Fe5O7 (Cm) / PBEsol+DMFT at 600 K, paramagnetic / largest DMFT instantaneous local moment m_inst along the spin quantisation axis 4.79 μB / maximum persistent local magnetic moment along one axis in the paramagnetic state (DMFT) 4.76 μB